First-principles data

formula, case, method, remark, result
clean W(110), "reaction [C4H3N]H* + HfCp(NMe2)3 → [C4H3N]Hf(C5H5)(NMe2)2* + HNMe2 (HfCp(NMe2)3 = (cyclopentadienyl)tris(dimethylamido)hafnium) at a full inhibitor layer of pyrrole (bound by pyrrole → C4H4N* + ½ H2; 4.7 per nm²), surface cell area 1.48 nm²", r2SCAN+rVV10, not checked against measurements, adsorbed-product state energy with respect to the isolated reactants 0.29 eV; E(separated products) − E(separated reactants) 0.47 eV
surface reaction SiFI3* → SiI3* + F* on the Si-terminated IrSi(011) surface (axes b < a < c), -, optB88-vdW//rev-vdW-DF2, not checked against measurements, ΔE of reaction with adsorbates at infinite separation -1.59 eV
bond scission of adsorbed CH3CH2C(O)CHCHCHCH that gives CH3CHC(O)CHCHCHCH* and H* on rhodium (111), -, optB88-vdW//rev-vdW-DF2, not checked against measurements, ΔE of reaction with adsorbates at infinite separation -0.32 eV
bond scission of adsorbed CH2C that gives CHC* and H* on ruthenium (10-11), -, RPBE//rev-vdW-DF2, not checked against measurements, ΔE of reaction with adsorbates at infinite separation -0.21 eV
reaction Mo(N(CH3)2)3(NH3)* → Mo(N(CH3)2)3* + NH3* on Mo/N-terminated β-Mo2N(001), -, rev-vdW-DF2, this method puts whole depositions too far uphill; the program warned about an electronic state, ΔE of reaction with adsorbates at infinite separation -1.09 eV
step in which adsorbed MoO2Cl2 and adsorbed SiH3 react to give adsorbed MoO2Cl and adsorbed SiH3Cl on Si-terminated Mo3Si(110), -, r2SCAN+rVV10//rev-vdW-DF2, this method puts whole depositions too far uphill, ΔE of reaction with adsorbates at infinite separation -0.23 eV
Cu2O(100) with 5.6 bridging OH per nm² (a model of copper's native oxide), "reaction O-H* + hexyne → O-(hexyne·H)* (hexyne = 3-hexyne), 1.43 nm² cell", r2SCAN+rVV10, not checked against measurements, adsorbed-product state energy with respect to the isolated reactants -1.62 eV
amorphous Si3N4 surface with 4.3 NH2 nm⁻² and 4.3 NH nm⁻², "reaction N-H* + SiPh(OMe)3 → N-SiPh(OMe)2* + MeOH (SiPh(OMe)3 = trimethoxy(phenyl)silane), surface cell area 1.16 nm²", optB88-vdW//r2SCAN+rVV10, not checked against measurements; its edge-sharing tetrahedra may be unusually reactive; one patch of a glass that a learned potential made; the slab has a lower form, adsorbed-product state energy with respect to the isolated reactants -0.77 eV; E(separated products) − E(separated reactants) -0.50 eV; by-product desorption energy 0.27 eV
amorphous Al2O3 film surface with an areal OH density of 7.2/nm², "reaction [C3H4F3S]* + MoO2Cl2 → Cl* + [C3H4F3S]MoO2Cl at a full inhibitor layer of CF3C2H4SH (bound by CF3C2H4SH + OH* → C3H4SF3* + H2O; 2.7 per nm²), less one molecule per cell,, surface cell area 1.11 nm²", r2SCAN+rVV10, not checked against measurements; one patch of a glass that a learned potential made; other bonds change too; the slab has a lower form, E(separated products) − E(separated reactants) -0.09 eV
Zn(C2H5)F* → ZnF* + C2H5* on Mo(110), -, r2SCAN+rVV10//rev-vdW-DF2, this method puts whole depositions too far uphill, ΔE of reaction with adsorbates at infinite separation -0.84 eV
reaction of adsorbed Si3H8 with adsorbed Cl to form adsorbed SiH3SiH2SiH2 and adsorbed HCl on the Si-terminated (112) surface of WSi2 in the tetragonal structure, -, RPBE//rev-vdW-DF2, not checked against measurements, ΔE of reaction with adsorbates at infinite separation 0.60 eV
reaction SiCH2CHCH2(a) → CH2CHCH2(a) + Si(a) on NiSi2(111) (Si termination), -, rev-vdW-DF2, not checked against measurements, ΔE of reaction with adsorbates at infinite separation -0.05 eV
amorphous SiO2 film surface with an areal OH density of 4.1/nm², "reaction [C5H13O2Si]* + Ru(tmm)(CO)3 → [C5H13O2Si]Ru(tmm)(CO)2* + CO (Ru(tmm)(CO)3 = tricarbonyl(trimethylenemethane)ruthenium) at a full inhibitor layer of trimethoxy(propyl)silane (bound by Si(nPr)(OMe)3 + H* → SiC5H13O2* + CH4O; 2.8 per nm²), surface cell area 1.45 nm²", r2SCAN+rVV10, not checked against measurements; one patch of a glass that a learned potential made; the slab has a lower form, adsorbed-product state energy with respect to the isolated reactants 1.11 eV
H-passivated 4H-SiC(0001) with one H atom per top-layer Si, "reaction RuO4 → RuO3(H)* + O(H)* (in which its Ru-O bond parts, with what it took from the surface in brackets), surface cell area 0.98 nm²", optB88-vdW//r2SCAN+rVV10, not checked against measurements; a structure isn't fully relaxed; on the hexagonally stacked one of this polytype's two terraces, adsorbed-product state energy with respect to the isolated reactants -4.28 eV
HCN(a) → CH(a) + N(a) step on the C49-TiSi2(021) slab terminated by Si (bulk cell with a < c < b), -, RPBE//rev-vdW-DF2, not checked against measurements, ΔE of reaction with adsorbates at infinite separation -1.08 eV
reaction Ti(N(CH3)2)3(Cp)* → Ti(cyclo[CCHCHCHCH])(N(CH3)2)3* + H* on Al-terminated Al3Ti(110), -, rev-vdW-DF2, this method puts whole depositions too far uphill, ΔE of reaction with adsorbates at infinite separation 0.02 eV